Calculated properties

When CuNiMg₂(110) surface in Fm-3m, No. 225 (thickness t = 4.3 Å) is calculated with DFT (LDA), the DOS near EF (about ±0.2 eV) is 0.502 states/eV per atom.

We ran DFT (r2SCAN) on zinc-site molybdenum in chalcopyrite ZnSiP₂ in I-42d, No. 122 (substituted fraction x = 1/8) and found that its cell length a is 5.375 Å, its lattice parameter c is 10.52 Å, its doped-site bond distance d_avg, averaged over the 4 nearest neighbours is 2.340 Å and its lattice volume change on a per-atom basis is 0.392 %.

When Ni₃Pt(11-20) surface in R-3m, No. 166 (thickness t = 3.9 Å) is calculated with DFT (r2SCAN), the calculated bandgap energy is 0.00 eV.

We ran DFT (r2SCAN) on a neutral vacant gallium site in Al₂GaLa₅ in I4/mcm, No. 140 (cell size N_atoms = 32) and found that its DOS near EF (about ±0.4 eV) is 0.950 states/eV per atom.

When a two-dimensional structure of TlGeF₂Br in P2₁/m, No. 11 (2-layer) is calculated with HISS+SOC (remark: doubtful: the cell may not be fully relaxed), the CBM depth below vacuum is 2.99 eV.

We ran DFT (r2SCAN) on BaAlGa3O7 in P63 and found that its cell volume per atom is 12.4 Å³/atom.

We ran r²SCAN+rVV10 on a neutral Ga vacancy (site 1 of 2) in Ga3AlN4 in Pmm2 (32-atom cell) and found that its M_tot per cell is 3 Bohr magnetons and its largest local magnetic moment (spin contribution) is 0.585 Bohr magnetons.

When AlGa₃Zr₃ in C2/m, No. 12 is calculated with DFT (LDA) (remark: doubtful: it includes the strain energy of another functional's geometry), the ΔEf is -0.65 eV atom⁻¹.